Computed values

| Crystal | Symmetry | System | Method | Remark | Result |
|---|---|---|---|---|---|
| 3C-SiC | F-43m | Co on Si's site, 3C polytype, charge 0, spin 1/2, about Cs symmetry, nucleus: Co with 4 C at 1.93 to 1.94 Å, part of the defect and with the most spin | HSE06 | not checked against measurements | e²Qq/h (⁵⁹Co) -101 MHz; asymmetry parameter η 0.08 |
| the reaction MoF5* → MoF4* + F* on Mo(110) precovered with 10.7 Si per nm² | - | 1.12 nm² cell | RPBE//rev-vdW-DF2 | a ligand has nearly left the adsorbed molecule; the top lies below the separated reactants or products | barrier height from the adsorbed reactant to the transition state -0.02 eV |
| F-43m phase of ZnTe with Cu-for-Zn substitution at 6.25% of the Zn positions (doping level 1.1×10²¹ cm⁻³) | - | periodic array of neutral dopants, at the undoped r2SCAN+rVV10 lattice, no spin-orbit coupling | LAK on r2SCAN geometries | the same calculation in HSE06 missed its lab check | blue shift of the absorption edge 0.246 eV |
| cubic zirconium nitride ZrN | Fm3̄m, cubic | V_Zr–P complex, P next to 1 N | r²SCAN | not checked against measurements | interstitial P–vacancy binding energy without zero-point correction (positive = attractive) 2.58 eV; vacancy trapping energy of interstitial phosphorus with zero-point correction (positive when trapping is favorable) 2.60 eV |
| HCl* → Cl* + H* on Mo₃Si(110), Si termination, C precoverage 8.9 nm⁻² | - | 1.35 nm² cell | harmonic transition-state theory on optB88-vdW//rev-vdW-DF2 | the same calculation in rev-vdW-DF2 missed its lab check on clean surfaces' barriers; the surface itself rearranges; may include a further rebuilding of the surface; any barrier to entering the layer is left out | decadic logarithm of the reactive sticking coefficient at 300 °C in the absence of blocking by the layer -0.9 |
| reaction of SiH(OCH₃)₃ with H₂ to form SiH₂(OCH₃)₂ and CH₃OH in the gas phase | - | - | ωB97M-V//ωB97X-D3(BJ) | - | Eckart κ(T) for the highest transition state at T = 100 °C 2.6; Eckart κ(T) for the highest transition state at T = 200 °C 1.7; Eckart κ(T) for the highest transition state at T = 300 °C 1.4; Eckart κ(T) for the highest transition state at T = 400 °C 1.3 |
| a-InGaZnO (In:Ga:Zn = 1:2:1) | - | In atom (bonded to 6 O at 2.03 to 2.46 Å), defect-free, quenched sample 7 | r²SCAN | such values missed their lab check, which had only other elements; a learned potential made the glass | quadrupole coupling constant C_Q of ¹¹⁵In -246 MHz; electric field gradient asymmetry parameter 0.83 |
| monoclinic ZrO2 | P21/c | F on O's site next to Ti on Zr's site, in its lowest form at each charge | HSE06 | not checked against measurements | defect relaxation volume in charge state -1 at EF = E_VBM 0.5 Å^3; relaxation volume of the defect with charge -1, electron chemical potential at the CBM 1.0 Å^3 |
| Si2Cl6 adsorbed on GaN(0001), with NH2 on three in four of the top Ga atoms and NH3 on the rest | - | coverage 0.95 per nm², intact | r2SCAN+rVV10 | the slab has an unscreened polarization field; at best metastable, as a reacted form is lower in r2SCAN+rVV10 | E_def,surf 0.00 eV; adsorbate strain energy (distortion/interaction analysis) 0.07 eV; adsorbate-surface interaction energy relative to the deformed fragments -0.58 eV; E_ads,nl (nonlocal dispersion part of the adsorption energy) -0.42 eV |
| corundum (Al₂O₃) | - | C–C defect pair (C_O–C_Al), charge 0, spin 1/2, about C1 symmetry, nucleus: C with 1 C at 1.34 Å and 3 Al at 2.06 to 2.23 Å, part of the defect and with the most spin | HSE06 | - | smallest-magnitude principal component of the carbon-13 HFC tensor -16.9 MHz; principal ¹³C hyperfine coupling constant of intermediate magnitude -25.4 MHz; ¹³C hyperfine tensor eigenvalue with the largest absolute value 181 MHz; core spin-polarisation contribution to the ¹³C Fermi contact term -79.6 MHz |
| As in place of one Zr atom 1.1 Å below the Si-terminated ZrSi2(021) surface | - | axes c < a < b, As relaxes off the site | r2SCAN+rVV10 on rescaled rev-vdW-DF2 geometries | the same calculation in rev-vdW-DF2 missed its lab check on pure metals; metastable, as a structure with a displaced host atom lies lower | substitutional impurity formation energy (μ_As set by gaseous AsH₃ minus 3/2 H₂, μ_Zr by bulk solid Zr) 3.10 eV |
| BN | F-43m | O on N's site next to Si on B's site, charge +1, spin 1/2, about Cs symmetry, nucleus: B with 4 N at 1.55 to 1.57 Å, 2.39 Å from the atom with the most spin, mean of 2 alike | r2SCAN on HSE06 geometries | this charge is never the stable one; the sign means little, as η is near 1 | ¹¹B quadrupolar coupling constant CQ -0.22 MHz |
| wurtzite AlN with Zn on 8.33% of the cation sites and Sn on 8.33% of the cation sites | - | stress-free, one quasi-random Al40Zn4Sn4N48 cell, lowest unconstrained path found for polarization reversal in 48 formula units | HSE06 on r2SCAN+rVV10 geometries | - | calculated Eg (at the transition state) 3.36 eV |
| bare monoclinic HfO2(-111) | - | C atom (bonded to 3 H and N; one of 2 alike) of intact adsorbed HNMe2, coverage 0.76 per nm² | PBEsol ΔSCF on r2SCAN+rVV10 geometries | its lab check passed, but had no case like this | binding energy Eb of the carbon 1s level with respect to the vacuum level of the surface without adsorbates (calibrated to one measured line) 291.26 eV |
| reaction Al(C₂H₅)₃* → Al(C₂H₅)₂* + C₂H₅* on Al-terminated Al₃Ta(110) whose surface already holds 2.9 N(CH₃)₂ per nm² | - | 1.4 nm² cell | r2SCAN+rVV10//rev-vdW-DF2 | the same calculation in rev-vdW-DF2 missed its lab check on clean surfaces' barriers; the layer rearranges into a higher form than its reference, and a lower one may exist; any barrier to entering the layer is left out | transition-state energy referenced to the vapor-phase reactant -0.62 eV |
| a-InGaZnO (In:Ga:Zn = 1:3:6) | - | Zn atom (neighbours O at 1.91, 1.95 and 2.08 Å; H at 1.71 Å; nearest metal Zn at 2.58 Å; 1.71 Å from the defect) at an O vacancy holding two H (charge 0; as two H on metals; the missing O was bonded to 4 Zn; nearest metals Zn at 1.8 Å, Zn at 2.1 Å, Zn at 2.4 Å, Zn at 2.8 Å and Ga at 3.4 Å) | LAK ΔSCF on r2SCAN geometries | not checked against measurements; a learned potential made the glass | Zn 2p XPS binding energy shift vs. the mean over Zn atoms in the defect-free film 0.12 eV |
| cubic Au-Al compound AuAl₂ | Fm3̄m, cubic | self-supporting film (orientation (100), thickness 0.8 nm), 5 atomic layers, both faces Al-terminated, 300 K, current along [001] | RPBE on rescaled r2SCAN geometries | not checked against measurements | ballistic-limit G/W 10.3 G₀/nm; Sharvin conductance per unit cross section GSh/A 0.984 ×10¹⁵ S/m²; Sharvin conductance per unit area relative to the bulk value 1.35; conductivity normalised by its bulk value at the same constant τ 1.00 |
| transition-state structure for B diffusing into NiAl(100) (Al termination) | - | 1.5 B atoms/nm², between its most stable site up to 2.15 Å deep and that 2.15 to 4.3 Å deep | rev-vdW-DF2 | run without spin, though it may be magnetic | B local-mode frequency, lower of two normal to the migration path, host frozen 597 cm-1; upper transverse-mode frequency of boron in the rigid-lattice approximation 786 cm-1 |
| diamond (C) | - | Zr at a substitutional site, net spin 1 μB at charge +1 and 0 μB at charge 0 | DD-r2SCAN | such values missed their lab check | Franck–Condon energy EFC in final charge state +1, from the ground-state geometry of initial charge state 0 0.26 eV; mean number of phonons emitted (Huang–Rhys factor) on relaxing in charge state +1 from the charge 0 geometry 4.7; effective harmonic phonon energy of the q = +1 potential energy curve in the +1/0 configuration coordinate diagram 56 meV; Franck–Condon energy EFC in final charge state 0, from the ground-state geometry of initial charge state +1 0.26 eV; mean number of phonons emitted (Huang–Rhys factor) on relaxing in charge state 0 from the charge +1 geometry 4.5; effective harmonic phonon energy of the q = 0 potential energy curve in the +1/0 configuration coordinate diagram 59 meV |
| amorphous In-Zn mixed oxide with a molar In-to-Zn ratio of 1:2 | - | O atom (bonded to 4 Zn; 3.10 Å from the defect) at an O vacancy (charge 0; the missing O was bonded to 4 Zn; nearest metals Zn at 1.4 Å, Zn at 1.6 Å, Zn at 1.7 Å, Zn at 2.3 Å and Zn at 3.1 Å) | r²SCAN | not checked against measurements; a learned potential made the glass; with the core hole its sign may differ | initial-state O 1s core-level binding energy shift relative to the O average in the defect-free film 0.09 eV; initial-state O 1s core-level binding energy shift relative to the same atom in the defect-free structure 0.16 eV |
| AlH(CH₃)₂_ad on the CoAl(110) facet terminated by both Al and Co and already bearing CO at a surface density of 6.6 nm⁻² | - | 0.91 nm² cell | r2SCAN+rVV10//rev-vdW-DF2 | the same calculation in rev-vdW-DF2 missed its lab check on clean surfaces; the slab's lower magnetic state isn't used | ΔE_ads (negative for stable adsorption) -2.39 eV |
| V_OH defect (one H inside an O vacancy) in a-Ga-Sn-Zn-O with Ga:Sn:Zn = 1:2:4 | - | Fermi level at the conduction band minimum, against ½O2 and ½H2 | HSE06 (relaxed in HSE06) | a learned potential made the glass; not checked against measurements; some of its traps are shallow in r2SCAN, and may ionise in a larger cell; at some sites another trap is over 1 eV lower | standard deviation of the site-dependent formation energy for the charge state q = -1 0.41 eV |
| atomic F on the Ni-terminated δ-Ni2Si(100) surface | - | axes b < a < c, 1.9 F atoms/nm², most stable site | BEEF-vdW on rescaled rev-vdW-DF2 geometries | the same calculation in rev-vdW-DF2 missed its lab check on pure metals; the clean slab may be magnetic | E_ads (F, ref. HF − ½ H₂ gas), negative if exothermic -0.85 eV |
| zinc-blende InSb | F-43m | interstitial Co | DD-RSH-CAM | - | d_min(Co–Sb), q = +2 2.71 angstrom; d_min(Co–Sb), q = +1 2.70 angstrom |
| cubic Sc₂O₃ | Ia3̄, cubic | Mg at the Sc position, on the Sc site with 6 O neighbours at a mean 2.12 Å, net spin 1 μB at charge 0 and 0 μB at charge -1, in a metastable form at charge 0 | HSE06 | the same atoms are lower as another defect; from an extrapolated curve; such barriers missed their lab check, and real ones can be far lower | classical hole capture barrier at charge -1 from the configuration coordinate diagram 0.06 eV; non-radiative hole-capture barrier by Marcus theory, starting from charge state -1 0.09 eV |
| bare Ti(0001) | - | ordered monolayer of the amine C10H6F17N (R-NH2 → RNH2*, R = 1H,1H,2H,2H-perfluorodecyl), 3.37 molecules per nm², 1 per cell | rev-vdW-DF2 | not checked against measurements; r2SCAN+rVV10's magnetism here may be an artefact; without spin, though the layer may be magnetic | energy change per molecule on reaction of the gas with the uncoated surface (negative if energy is released) -1.81 eV; energy change per unit area on reaction of the gas with the uncoated surface (negative if energy is released) -6.1 eV/nm² |
| gaseous ScPhCl2⁺ | - | doublet, rearranged, cation of: dichloro(phenyl)scandium | ωB97X-D3(BJ) | - | Hirshfeld atomic charge of Sc 0.62 e; per-atom Cl Hirshfeld charge -0.17 e; Hirshfeld spin population on the Sc atom 0.02; Hirshfeld atomic spin population of each Cl 0.00 |
| (0001)-cut slab of B4 (wurtzite, P63mc) ZnO with 7 cationic layers and vacuum on both sides | - | 2×2 cell, with 2 × (OH⁻ added on the positive face and H⁺ added on the negative face), doped with 1 Mg for Zn per 36 Å² cell, dopants in the middle layers | r2SCAN+rVV10 | not checked against measurements | mean Δ bond vector, doped vs undoped, cation layer 7 from the positive end of the polarization 0.00 angstrom |
| A-type La₂O₃ | - | Ni at the La position, net spin 2 μB at charge -1 and 1 μB at charge -2, in a metastable form at charge -2 | DD-r2SCAN | it has rearranged away from the named sites; such values missed their lab check | E_abs for electron photoemission to the conduction band from q = -2 (vertical) 3.11 eV |
| Hf monomer on Ta(100) | - | - | r2SCAN+rVV10 | - | dTS(ad–Ta), shortest, lowest-barrier hop 2.50 angstrom; transition-state height above the clean surface's topmost atom, for the lowest-barrier hop 1.31 angstrom; q_Bader at the saddle point of the easiest hop 0.35 e; Hirshfeld spin moment (absolute value) of the diffusing adatom at the top of the lowest hopping barrier 0.00 μ_B |
| surface reaction MoF₆_ad → MoF₅_ad + F_ad on Si-terminated MoSi₂(112) (tetragonal phase) in the presence of 4.8 coadsorbed I per nm² | - | 1.24 nm² cell | optB88-vdW//rev-vdW-DF2 | the same calculation in rev-vdW-DF2 missed its lab check on clean surfaces' barriers; the surface itself rearranges; the layer rearranges into a higher form than its reference, and a lower one may exist; the clean surface's value is doubtful | ΔΔE_TS (covered − clean, each vs. gas phase) 1.36 eV |
| amorphous Ga-Zn mixed oxide with a molar Ga-to-Zn ratio of 1:1 | - | Ga atom (bonded to 5 O; 2.30 Å from the defect) at interstitial H (charge +1; as a hydroxyl; nearest metals Zn at 2.3 Å, Ga at 2.3 Å, Zn at 2.4 Å, Ga at 2.6 Å and Ga at 2.6 Å) | HSE06 on r2SCAN geometries | such values missed their lab check; a learned potential made the glass | gallium-71 quadrupolar coupling C_Q 13.1 MHz |